First-principles data

InGa6AlSb8 [P1, triclinic], neutral In_Sb center (site 5 of 8), 32-atom cell, chemical potentials of the pure elements by MACE-MPA-0 (machine-learned potential) → defect formation energy 0.95 eV
NiAs-type SnIr, bismuth incorporated on the iridium sublattice, 5.56% Bi-doped by OFR2 → density of states within about 0.4 eV of the Fermi level 0.454 states/eV per atom
Mg4Ag5Bi [P4/mmm, tetragonal] by HSE12 (remark: doubtful) → density of states within about 0.4 eV of the Fermi level 0.211 states/eV per atom
Pt3Ag [R-3m, rhombohedral], (11-20)-oriented surface, t_film = 8.3 Å by DFT-r2SCAN → surface energy 1.94 J/m2
PtNi2Al3 [P4/mmm, tetragonal], Pb_Al center (14-fold site), 1-in-12 replacement by DFT-r2SCAN → lattice constant a 2.989 Å, lattice constant c 8.793 Å, mean distance from the doped site to its 14 nearest neighbours 2.789 Å, change in volume per atom 3.639 %
Hf2RuPdBi2 [I-42d] by DFT (LDA) (remark: doubtful: it includes the strain energy of another functional's geometry) → energy of formation -0.43 eV/atom
6H-zinc(II) sulfide [P63mc, hexagonal], Re_Zn center (site 1 of 3), 1-in-18 replacement by DFT (LDA) (remark: doubtful: the moment doesn't fit the electron count, so bands are partly filled on this k-mesh) → net spin moment of the cell 0.540 μB, largest spin moment on one atom 0.218 μB
Fe8Pt [I4/mmm, tetragonal], (100)-oriented surface, t_film = 12.8 Å by DFT-HSE06 → density of states within about 0.2 eV of the Fermi level 0.341 states/eV per atom, spin polarisation near the Fermi level -39.73 %, largest spin moment on one atom 3.336 μB
Sn4Ge3Si9 [Pm, monoclinic], Al_Sn center (next to 2 Si and 2 Sn), 1-in-8 replacement by DFT-PBEsol → substitution energy 0.12 eV
Pd2AuZn, (110) film, thickness ≈ 9 Å, Cu substituted for the outermost Au by DFT-PBEsol → mean distance to the nearest neighbour 2.588 Å, height between the outermost atoms 6.583 Å, distance from a replaced site to the nearest atom of the rest of the film 2.553 Å
MgY2Te4 [C2/m, monoclinic] by DFT-HSE06 → energy of formation -1.49 eV/atom
Zr8Sn, (110) film, approximately 14 Å thick, {100} in cubic notation by HSEsol → calculated band gap 0.00 eV
Ga3Al2N4P [Cm], neutral Ga vacancy (site 3 of 3), 30-atom cell, from the pure elements by PET-OMat-S (machine-learned potential) → defect formation energy 2.01 eV
trirutile-type MgBi2O6, Zr_Bi center, 1-in-8 replacement by r2SCAN+rVV10 → substitution energy -6.18 eV
CsCl-type uranium arsenide, (110)-oriented surface, t_film = 9.8 Å by r2SCAN+SOC → net moment 1.44 μB/atom
SrCaRhAgN [Pmmm, orthorhombic] by BEEF-vdW → elastic Debye temperature 295.4 K
AlAsSe3 [C2/m, monoclinic], neutral v_Se center (next to 3 Al), cell size N_atoms = 30 by HSE06+D3(BJ) → calculated widest gap near the Fermi level 1.277 eV, calculated gap between filled and empty levels 1.277 eV
BaBiS2F [P4/nmm, tetragonal], (100)-oriented surface, t_film = 6.3 Å by HISS+SOC → calculated band gap 0.28 eV
NaLuSe2 [R-3m, rhombohedral] by DFT-r2SCAN → lattice constant a 4.047 Å, lattice constant c 20.76 Å, density 6.023 g/cm³, mean distance to the nearest neighbour 2.862 Å, shortest distance between two atoms 2.815 Å
K2Pd3Te4 [Fmmm], (001) surface, 13.5 Å film by GW (G0W0@r2SCAN) → calculated band gap 1.49 eV
Ba4IrO6 [R-3c, rhombohedral], In_Ir center, 1-in-4 replacement by PET-OMat-S (machine-learned potential) → substitution energy -1.94 eV
AuAg4In7 [Amm2], neutral Ag vacancy, 24-atom cell, from the pure elements by DFT-PBEsol → defect formation energy 0.45 eV
Cu2OCl2 [Fddd], S substituting for O, 1 in 6 by v2-sregTM → density of states within about 0.4 eV of the Fermi level 0.657 states/eV per atom
Ba4SbI5 [C2/m] by HSE12 → calculated smallest direct gap 2.266 eV
CsLiPbSe2, (001) film, approximately 10 Å thick, indexed in the ordered unit cell, with Rb on the outermost Cs sites by HSE12 → ionization energy 4.41 eV
ScIn2CrO6 [R3, rhombohedral] by mBJ → calculated band gap 3.67 eV
HfSn2SiO8 [I-4m2, tetragonal], Ga_Si center, 1-in-4 replacement by r2SCAN+D3(BJ)-ATM → substitution energy 5.65 eV
stannite Cu2HgSnS4, As_Sn center, 1-in-4 replacement by WC (remark: doubtful: it includes the strain energy of another functional's geometry) → substitution energy 1.44 eV
MgAu6 [P4/mmm, tetragonal], In_Au center (8-fold site), 1-in-24 replacement by DFT-r2SCAN → substitution energy -0.68 eV
Y4Hf2AsP5 [C2/m, monoclinic] by PET-OMat-S (machine-learned potential) → shear modulus (Hill average) 65.17 GPa, Young's modulus (Hill average) 160.1 GPa, highest zone-centre vibration of the computed cell 329.6 cm⁻¹, energy of mixing from Y2HfP3 and Y2HfAs3 in the P-3m1 structure -0.613 meV/atom, Poisson's ratio (Hill average) 0.228, longitudinal speed of sound in a polycrystal 5.481 km/s
TiPtGa [P63/mmc, hexagonal], (11-20)-oriented surface, t_film = 4.4 Å by DFT-r2SCAN → work function 4.71 eV
Y12Ni6Sn [Im-3, cubic], neutral v_Y center, 38-atom cell, chemical potentials of the pure elements by DFT-PBEsol → defect formation energy 2.59 eV